Crystal & Case & Theory & Remark & Harmonic free energy of adsorption at 10 Pa (200 °C) [eV] & Harmonic free energy of adsorption at 10 Pa (300 °C) [eV] & Harmonic free energy of adsorption at 10 Pa (400 °C) [eV] \\
\hline
MoCl$_{5}$–MoSi$_{2}$(110) adsorption system (tetragonal substrate, molybdenum/silicon surface termination) & - & optB88-vdW//rev-vdW-DF2 & the same calculation in rev-vdW-DF2 missed its lab check on binding energies & -4.25 & -3.96 & -3.67 \\
cod adsorbed on Si-terminated IrSi(011) (axes b < a < c) & cod: 1,5-cyclooctadiene & optB88-vdW//rev-vdW-DF2 & the same calculation in rev-vdW-DF2 missed its lab check on binding energies & -0.13 & 0.19 & 0.50 \\
CH$_{2}$NH* on ScSi(010) (Sc/Si termination, cell with c < a < b) & - & optB88-vdW//rev-vdW-DF2 & the same calculation in rev-vdW-DF2 missed its lab check on binding energies & -0.61 & -0.36 & -0.11 \\
surface-bound NbF$_{4}$ on silicon-terminated NbSi$_{2}$(10-12) & - & RPBE//rev-vdW-DF2 & the same calculation in rev-vdW-DF2 missed its lab check on binding energies; some starts fell apart, so it may be short-lived & 0.10 & 0.37 & 0.64 \\
MoOCl$_{2}$ on Mo/N-terminated β-Mo$_{2}$N(001) & - & optB88-vdW//rev-vdW-DF2 & the same calculation in rev-vdW-DF2 missed its lab check on binding energies; some starts fell apart, so it may be short-lived & -3.48 & -3.17 & -2.87 \\
SiClF$_{3}$ adsorbed on the (010) surface of NiSi with mixed Ni/Si termination (lattice parameters b < a < c) & - & r2SCAN+rVV10//rev-vdW-DF2 & the same calculation in rev-vdW-DF2 missed its lab check on binding energies & 0.83 & 1.06 & 1.28 \\
CO2 adsorbed on Al/Ni-terminated NiAl(110) & - & rev-vdW-DF2 & this method missed its lab check on binding energies & 0.47 & 0.72 & 0.96 \\
surface-bound CH$_{3}$Br on aluminum-terminated Al$_{3}$Ti(110) & - & optB88-vdW//rev-vdW-DF2 & the same calculation in rev-vdW-DF2 missed its lab check on binding energies & 0.65 & 0.86 & 1.06 \\
SiH$_{3}$OC(CF$_{3}$)(CHC(CF$_{3}$)(O)) on Ir(211) & - & rev-vdW-DF2 & this method missed its lab check on binding energies; some starts fell apart, so it may be short-lived & -1.14 & -0.83 & -0.51 \\
acetylacetonate species Zn(C$_{2}$H$_{5}$)(acac) adsorbed on the (110) face of molybdenum & acac: acetylacetonate & r2SCAN+rVV10//rev-vdW-DF2 & the same calculation in rev-vdW-DF2 missed its lab check on binding energies; some starts fell apart, so it may be short-lived & -2.50 & -2.17 & -1.85 \\
CH3NH2 adsorbed on Al/Sc-terminated Al3Sc(111) & - & r2SCAN+rVV10//rev-vdW-DF2 & the same calculation in rev-vdW-DF2 missed its lab check on binding energies & -0.02 & 0.21 & 0.44 \\
O$_{3}$/Rh(211) & - & rev-vdW-DF2 & this method missed its lab check on binding energies; some starts fell apart, so it may be short-lived & -1.90 & -1.67 & -1.44 \\
AlH$_{2}$(CH$_{3}$) on Al/Ir-terminated IrAl(110) & - & rev-vdW-DF2 & this method missed its lab check on binding energies; a bond is so stretched that an adsorbate may be little more than its pieces & -2.54 & -2.29 & -2.05 \\
C2H4 adsorbed on Si/Ti-terminated C54-TiSi2(131) (axes a < b < c) & - & r2SCAN+rVV10//rev-vdW-DF2 & the same calculation in rev-vdW-DF2 missed its lab check on binding energies & -0.23 & 0.04 & 0.30 \\
HCHO adspecies on the Si termination of tetragonal WSi$_{2}$(112) & - & RPBE//rev-vdW-DF2 & the same calculation in rev-vdW-DF2 missed its lab check on binding energies & 0.07 & 0.33 & 0.59 \\
SiCl3OCH(CH2N(CH3)2)(CH3) adsorbed on Ni-terminated δ-Ni2Si(100) (axes b < a < c) & - & optB88-vdW//rev-vdW-DF2 & the same calculation in rev-vdW-DF2 missed its lab check on binding energies & -0.39 & -0.10 & 0.20 \\
Ru(EtCp)(dmpd) adsorbed on Ru(10-11) & dmpd: 2,4-dimethylpentadienyl & optB88-vdW//rev-vdW-DF2 & the same calculation in rev-vdW-DF2 missed its lab check on binding energies & -0.45 & -0.16 & 0.13 \\
RhH(PF$_{3}$)$_{4}$/RhSi(011) (MnP-type, Si-terminated, axes b < a < c) & - & rev-vdW-DF2 & this method missed its lab check on binding energies & 0.72 & 0.99 & 1.26 \\
CoCp(CO)2 adsorbed on Co/Si-terminated CoSi(100) & - & optB88-vdW//rev-vdW-DF2 & the same calculation in rev-vdW-DF2 missed its lab check on binding energies & -0.85 & -0.56 & -0.28 \\
CoCp(CO)2 adsorbed on Co/Si-terminated CoSi2(110) & - & optB88-vdW//rev-vdW-DF2 & the same calculation in rev-vdW-DF2 missed its lab check on binding energies & -0.43 & -0.14 & 0.14 \\
CH$_{3}$CH$_{2}$CH$_{3}$ on Al/Rh-terminated RhAl(110) & - & optB88-vdW//rev-vdW-DF2 & the same calculation in rev-vdW-DF2 missed its lab check on binding energies & 0.65 & 0.86 & 1.08 \\
HiPr-amd adsorbed on Al-terminated θ-CuAl2(001) & HiPr-amd: N,N'-diisopropylacetamidine & optB88-vdW//rev-vdW-DF2 & the same calculation in rev-vdW-DF2 missed its lab check on binding energies & -0.36 & -0.02 & 0.32 \\
CH2CO adsorbed on Cu(111) & - & optB88-vdW//rev-vdW-DF2 & the same calculation in rev-vdW-DF2 missed its lab check on binding energies & 0.72 & 0.94 & 1.16 \\
AlCpCl2 adsorbed on Al-terminated Al3Ta(110) & - & rev-vdW-DF2 & this method missed its lab check on binding energies & -1.08 & -0.80 & -0.53 \\